Computed values

At the r2SCAN+rVV10 level, an unsupported 5-cation-layer HfO₂ (101) slab cleaved from the tetragonal P42/nmc phase (indexed on a 3.6 × 3.6 × 5.2 Å cell, with 1 × (O replaced by 2 Cl) on each face per 45 Å² cell) (remark: not checked against measurements) shows a surface energy (mean of both faces, relative to the crystal and free HCl and H2O at 0 K) of 0.74 J/m², an energy relative to the bulk monoclinic (P21/c) phase and free HCl and H2O at 0 K of 334.3 meV per cation, an energy of the crystal that it was cut from relative to the bulk monoclinic (P21/c) phase of 127.8 meV per cation, an energy change from the bare film (per O replaced by 2 Cl, taking up HCl and giving off H2O, negative if favorable) of -2.278 eV, a magnitude of the difference between its faces' vacuum levels of 0.00 eV and a change in ionisation energy from the bare film (from the bulk band edge, mean of both faces) of 1.01 eV.
At the PBEsol on r2SCAN+rVV10 geometries level, a free-standing (111) film of 8 cation layers cut from monoclinic (P21/c) ZrO2 (bare) (remark: not checked against measurements) shows a surface energy (mean of both faces) of 1.28 J/m², an energy relative to the bulk monoclinic (P21/c) phase of 247.2 meV per cation and a magnitude of the difference between its faces' vacuum levels of 0.00 eV.
At the LDA on r2SCAN+rVV10 geometries level, a free-standing (111) slab of monoclinic (P21/c) Hf₀.₅Zr₀.₅O₂ with 8 cation layers (Hf and Zr in alternate planes, in-plane lattice relaxed, with areas as cut, bare) (remark: not checked against measurements) shows a surface energy (mean of both faces) of 1.50 J/m², an energy relative to the bulk monoclinic (P21/c) phase of 286.0 meV per cation and a magnitude of the difference between its faces' vacuum levels of 0.03 eV.
According to LDA on r2SCAN+rVV10 geometries, the 7-cation-layer free-standing (112̄0) slab of hexagonal wurtzite AlN (P63mc) (bare) (remark: not checked against measurements) has a surface energy (mean of both faces) of 2.58 J/m², an energy relative to the bulk wurtzite (P63mc) phase of 614.6 meV per cation and a magnitude of the difference between its faces' vacuum levels of 0.00 eV.
At the r2SCAN+rVV10 level, anatase TiO₂ (001) (bulk I41/amd, free-standing slab, 6 cation layers) (at +2% biaxial strain, bare) (remark: not checked against measurements) shows a surface energy (mean of both faces, relative to the equally strained crystal) of 1.40 J/m² and a magnitude of the difference between its faces' vacuum levels of 0.00 eV.
At the HSE06 on r2SCAN+rVV10 geometries level, a free-standing (100) film of 2 cation layers cut from body-centred tetragonal (P42/mnm) GaN (indexed on a 5.5 × 5.5 × 3.2 Å cell, bare) (remark: not checked against measurements) shows a surface energy (mean of both faces) of 1.04 J/m², an energy relative to the bulk wurtzite (P63mc) phase of 670.6 meV per cation, an energy of the crystal that it was cut from relative to the bulk wurtzite (P63mc) phase of 103.4 meV per cation and a magnitude of the difference between its faces' vacuum levels of 0.00 eV.
At the LDA on rescaled PBEsol geometries level, a (331) slab of TiN (titanium nitride) (space group Fm3̄m) (unreconstructed, vicinal to N-ended (111), second lowest-energy edge termination in PBEsol at midway chemical potentials, whose least coordinated atom is N with 2 neighbours, with 0.33 more N atoms per period than the crystal and its terraces would have) (remark: not checked against measurements; may include a rearrangement that the flat terrace's cell can't make) shows a surface energy (chemical potentials midway between the pure elements' limits) of 5.88 J/m².